First-principles data

| compound | symmetry | theory | range-separation parameter of the model dielectric function [Å⁻¹] |
|---|---|---|---|
| trigonal BaLi2S2 | P-3m1, trigonal | a fit to the RPA's screening (on r2SCAN's bands) | 1.20 |
| cubic lead hafnium oxide | Pm-3m, cubic | a fit to the RPA's screening (on r2SCAN's bands) | 1.38 |
| cubic In3ScO6 | Ia-3, cubic | a fit to the RPA's screening (on r2SCAN's bands) | 1.38 |
| orthorhombic Ag2GeTe2S | Cmc21, orthorhombic | a fit to the RPA's screening (on r2SCAN's bands) | 1.17 |
| tetragonal BeCd4Te5 | I-4, tetragonal | a fit to the RPA's screening (on r2SCAN's bands) | 1.14 |
| tetragonal Cd2GeSiP4 | I-4, tetragonal | a fit to the RPA's screening (on r2SCAN's bands) | 1.23 |
| orthorhombic Zn4Si2O7(OH)2·H2O | Imm2, orthorhombic | a fit to the RPA's screening (on r2SCAN's bands) | 1.36 |
| trigonal Cd2CaP2 | P-3m1, trigonal | a fit to the RPA's screening (on r2SCAN's bands) | 1.26 |
| wurtzite-derived beryllium silicon nitride | - | a fit to the RPA's screening (on r2SCAN's bands) | 1.50 |
| monoclinic Zn2MgSe3 | Cc, monoclinic | a fit to the RPA's screening (on r2SCAN's bands) | 1.19 |
| cubic TaAg3Se4 | P-43m, cubic | a fit to the RPA's screening (on r2SCAN's bands) | 1.18 |
| chalcopyrite magnesium germanium diarsenide | - | a fit to the RPA's screening (on r2SCAN's bands) | 1.14 |
| Cu2O | Pn-3m | a fit to the RPA's screening (on r2SCAN's bands) | 1.34 |
| Cs2Ag2ZrTe4 | C222 | a fit to the RPA's screening (on r2SCAN's bands) | 1.17 |
| tetragonal Zn2HgMgS4 | I-42m, tetragonal | a fit to the RPA's screening (on r2SCAN's bands) | 1.24 |
| In2S3 | R-3c | a fit to the RPA's screening (on r2SCAN's bands) | 1.26 |
| trigonal Cd4MgO5 | P3m1, trigonal | a fit to the RPA's screening (on r2SCAN's bands) | 1.25 |
| monoclinic WCaN3 | C2/m, monoclinic | a fit to the RPA's screening (on r2SCAN's bands) | 1.32 |
| wurtzite AlN | P63mc | a fit to the RPA's screening (on r2SCAN's bands) | 1.38 |
| orthorhombic AlInN2 | Pna21, orthorhombic | a fit to the RPA's screening (on r2SCAN's bands) | 1.36 |
| monoclinic HgAg2SiTeSe3 | Cm, monoclinic | a fit to the RPA's screening (on r2SCAN's bands) | 1.20 |
| monoclinic MgTeO4 | P21/c, monoclinic | a fit to the RPA's screening (on r2SCAN's bands) | 1.44 |
| BaBi2O4 | C2/m | a fit to the RPA's screening (on r2SCAN's bands) | 1.28 |
| RuSbS | P21/c | a fit to the RPA's screening (on r2SCAN's bands) | 1.39 |